DFT results

Within optB88-vdW, Ti2TaCu6 [P6/mmm] is found to have an atomic volume of 13.4 Å³/atom.
Within PBEsol, HfGeN2O [Cc] is found to have an atomic volume of 17.0 Å³/atom.